* WSi₂ (I4/mmm, tetragonal), 0.2 at.% excess Si: RPBE + transition-state theory with r2SCAN vibrations (remark: the same calculation in r2SCAN missed its lab check on diffusion in compounds; may not be converged with the cell's size; a lower path may exist) activation energy for net-transport (non-tracer) diffusion of Si along the c axis at 300 °C 3.70 eV, log10 D_Si (cm²/s) at 100 °C, ∥ c, net transport, not tracer -49.3, log10 D_Si (cm²/s) at 300 °C, ∥ c, net transport, not tracer -31.9, log10 D_Si (cm²/s) at 400 °C, ∥ c, net transport, not tracer -27.1